Calculated properties

Pt on Ge(001) | r2SCAN with HSE06 band edges | Ec − EF at the interface: 0.597 eV | EF − Ev at the interface: 0.0561 eV [measured: Pt on Ge: Schottky barrier for electrons 0.57 eV (single crystal, (100) face, n-type, sputtered Pt, ideality factor 1.08, I-V)]
P-3m1 Ta2C(01-11) on P42/mnm SnO2(101) | r2SCAN+rVV10 with HSE06 band edges (remark: this method failed a lab check: a barrier's change between two metals on one substrate) | Ec − EF at the interface: -0.216 eV | EF − Ev at the interface: 3.07 eV
Hf3AlN(021) [Cmcm] contact to CaO(100) [Fm-3m], lattice match 2 | r2SCAN+rVV10 with HSE06 band edges (remark: this method failed a lab check: a barrier's change between two metals on one substrate) | Ec − EF at the interface: 1.95 eV | EF − Ev at the interface: 3.36 eV
NiAl(110)/Sr-terminated SrZrO3(101) | r2SCAN+rVV10 with HSE06 band edges | Ec − EF at the interface: 1.14 eV
Co(0001) [P63/mmc] contact to BN(111)B [F-43m] | r2SCAN+rVV10 with HSE06 band edges (remark: this method failed a lab check: a barrier's change between two metals on one substrate) | Ec − EF at the interface: 3.29 eV | EF − Ev at the interface: 2.50 eV
Fm-3m Au(111) on Pnma PbCl2(001) | r2SCAN+rVV10 with HSE06 band edges (remark: this method failed a lab check: a barrier's change between two metals on one substrate) | Ec − EF at the interface: 1.53 eV | EF − Ev at the interface: 2.73 eV
Os on Si(110) | r2SCAN with HSE06 band edges | Ec − EF at the interface: 0.267 eV | EF − Ev at the interface: 0.852 eV [measured: Os on Si: Schottky barrier for electrons 0.7 eV (300 K, n-type)]
P-6m2 WN(10-12) on P42/nmc ZrO2(001) | r2SCAN+rVV10 with HSE06 band edges (remark: this method failed a lab check: a barrier's change between two metals on one substrate) | Ec − EF at the interface: 0.941 eV | EF − Ev at the interface: 4.75 eV
AcH2(111) [Fm-3m] contact to MgO(100) [Fm-3m] | r2SCAN+rVV10 with HSE06 band edges (remark: this method failed a lab check: a barrier's change between two metals on one substrate) | Ec − EF at the interface: 2.38 eV | EF − Ev at the interface: 4.31 eV
TiAl(101) on ZrO2(001) (tetragonal zirconia structure) | r2SCAN+rVV10 with HSE06 band edges | Ec − EF at the interface: 0.914 eV
Hf3AlN(001) [Cmcm] contact to C(111) [Fd-3m] | r2SCAN+rVV10 with HSE06 band edges (remark: this method failed a lab check: a barrier's change between two metals on one substrate) | Ec − EF at the interface: 4.07 eV | EF − Ev at the interface: 1.23 eV
SrSn2As2(0001) [R-3m] contact to BaTiF6(11-20) [R-3m] | r2SCAN+rVV10 with HSE06 band edges (remark: this method failed a lab check: a barrier's change between two metals on one substrate) | Ec − EF at the interface: 0.625 eV | EF − Ev at the interface: 6.01 eV
Ca/Si(110) | r2SCAN with HSE06 band edges | Ec − EF at the interface: 0.568 eV | EF − Ev at the interface: 0.551 eV [measured: Ca on Si: Schottky barrier for electrons 0.4 eV (n-type Si, polycrystalline metal, I-V)]
Ag(111) [Fm-3m] contact to BeS(110) [F-43m] | r2SCAN+rVV10 with HSE06 band edges (remark: this method failed a lab check: a barrier's change between two metals on one substrate) | Ec − EF at the interface: 1.34 eV | EF − Ev at the interface: 2.74 eV
FeCo(110) [Pm-3m] contact to BaSnO3(110) [Pm-3m] | r2SCAN+rVV10 with HSE06 band edges (remark: this method failed a lab check: a barrier's change between two metals on one substrate) | Ec − EF at the interface: -0.469 eV | EF − Ev at the interface: 3.05 eV
TaSi2(10-10) [P6422] contact to CaS(100) [Fm-3m], lattice match 2 | r2SCAN+rVV10 with HSE06 band edges (remark: this method failed a lab check: a barrier's change between two metals on one substrate) | Ec − EF at the interface: 0.979 eV | EF − Ev at the interface: 2.42 eV
Tm(0001) [P63/mmc] contact to Y2O3(110) [Ia-3] | r2SCAN+rVV10 with HSE06 band edges (remark: this method failed a lab check: a barrier's change between two metals on one substrate; 4f levels left out) | Ec − EF at the interface: 0.825 eV | EF − Ev at the interface: 4.85 eV
Y(0001)/LiF(001) | r2SCAN+rVV10 with HSE06 band edges | Ec − EF at the interface: 4.14 eV
Ti(0001) [P63/mmc] contact to 6H SiC(10-10) | r2SCAN+rVV10 with HSE06 band edges (remark: this method failed a lab check: a barrier's change between two metals on one substrate) | Ec − EF at the interface: 0.979 eV | EF − Ev at the interface: 1.94 eV
Pm-3m Ba3SnO(100) on Fm-3m LiBr(100) | r2SCAN+rVV10 with HSE06 band edges (remark: this method failed a lab check: a barrier's change between two metals on one substrate) | Ec − EF at the interface: 0.953 eV | EF − Ev at the interface: 5.18 eV
P63/mmc AuSn(10-11) on Fm-3m NaBr(100) | r2SCAN+rVV10 with HSE06 band edges (remark: this method failed a lab check: a barrier's change between two metals on one substrate) | Ec − EF at the interface: 2.31 eV | EF − Ev at the interface: 3.03 eV
CoSi2(110) [Fm-3m] contact to BN(100) [F-43m], lattice match 2 | r2SCAN+rVV10 with HSE06 band edges (remark: this method failed a lab check: a barrier's change between two metals on one substrate) | Ec − EF at the interface: 3.71 eV | EF − Ev at the interface: 2.08 eV
Ti on CdSe(10-10) | r2SCAN with HSE06 band edges (remark: this method failed a lab check: a barrier's change between two contacts on one III–V crystal; this method failed a lab check: a barrier's change between two nitrides or other such compounds on Si or Ge) | Ec − EF at the interface: -0.280 eV | EF − Ev at the interface: 1.70 eV
Fm-3m ScSb(100) on Fm-3m BaS(100) | r2SCAN+rVV10 with HSE06 band edges (remark: this method failed a lab check: a barrier's change between two metals on one substrate) | Ec − EF at the interface: 1.30 eV | EF − Ev at the interface: 1.77 eV